Crystal	Space group	Theory	Remark	Maximum zone-center phonon frequency (no LO-TO splitting) [cm-1]
Ru4GeSi3	R3	r²SCAN	without LO-TO splitting	436
trigonal GePbC	P3m1	MACE-MPA-0 (machine-learned potential)	without LO-TO splitting	588